{"formula": "CaLaPd6", "sg": "P-6m2", "xc": "r2SCAN", "mean imaginary part of the interband dielectric function from 800 to 2500 nm": 25}